{"formula": "reaction Mo(CH2CHCH2)Cp(CO)2* → Mo(CH2CHCH2)(CO)2* + (Cp)* on Mo(110) precovered with 1.7 CH2CHCH2 per nm²", "case": "slab area 1.75 × 10⁻¹⁴ cm² per cell", "xc": "r²SCAN+rVV10//rev-vdW-DF2", "remark": "the same calculation in rev-vdW-DF2 missed its lab check on clean surfaces' barriers; an adsorbed state may be short-lived; a lower path may have been missed; only an estimate, as no saddle converged; DFT didn't follow the whole path", "barrier height from the adsorbed reactant to the transition state [eV]": 3.09}
{"formula": "reaction Ru(C2H5)Cp(CO)2* → Ru(C2H5)(CO)2* + (Cp)* on Ru(0001) precovered with 7.5 H per nm²", "case": "slab area 1.59 × 10⁻¹⁴ cm² per cell", "xc": "optB88-vdW//rev-vdW-DF2", "remark": "the same calculation in rev-vdW-DF2 missed its lab check on clean surfaces' barriers; DFT didn't follow the whole path", "barrier height from the adsorbed reactant to the transition state [eV]": 0.56, "apparent activation barrier, referenced to the gas-phase reactant [eV]": -1.89}